DFT results

With HSE06+D3, we obtain for stannite copper zinc germanium selenide (space group I-42m) a formation energy of -0.44 eV/atom.